First-principles data

WMoS4, neutral vacant molybdenum site in a sheet, 24-atom supercell, referenced to the pure elements by DFT (PBEsol) → defect formation energy 7.41 eV
Ni9In2Sb (space group P4/mmm), neutral In-on-Ni antisite (site 4 of 4), 48-atom cell, from the pure elements by DFT (PBEsol) → defect formation energy 0.79 eV
Ba2CuGeSi2 (space group #69), neutral germanium-on-silicon antisite defect, 24-atom supercell, referenced to the pure elements by DFT (PBEsol) → defect formation energy -0.15 eV
KInO2 (space group #166), neutral lithium interstitial, 28-atom supercell, referenced to the pure elements by LAK (remark: doubtful: it includes the strain energy of another functional's geometry) → defect formation energy 1.89 eV